Computed values

| Compound | Space group | Case | Functional | Remark | Result |
|---|---|---|---|---|---|
| ScHfC2 | R-3m | - | SevenNet-0 (machine-learned potential) | - | bulk modulus B 216 GPa |
| Hf2SrBaO6 | #123 | -1% uniaxial strain along [110] | RPBE | - | computed band gap 3.62 eV |
| CrNb2O6 | #136 | - | PBE+U | - | unit cell dimension a 4.781 angstrom; unit-cell parameter c 9.272 angstrom |
| Sn2Ge3Si3 | #8 | - | GFN1-xTB (tight binding) | without LO-TO splitting | highest Γ-point phonon frequency 426 cm⁻¹ |
| Sn4PbS5 | #139 | - | PBEsol | without LO-TO splitting | highest Γ-point phonon frequency 219 cm⁻¹ |
| Mo2SSe3 | - | ultrathin sheet, -1% uniaxial strain in its plane, at right angles to a shortest lattice vector | PBE+rVV10L | - | strain-induced change in total energy 1.140 meV per atom; uniaxial membrane stress (negative in compression) -1.151 N/m |
| rutile TiO2 | P42/mnm | -2% uniaxial strain along [001] | MACE-MPA-0 (machine-learned potential) | - | lowest q = 0 optical phonon frequency ν_opt (minus sign if imaginary) 22.89 cm⁻¹ |
| AgPO3 | #160 | - | LDA | - | directionally averaged hole effective mass (harmonic mean) 2.031 m_e |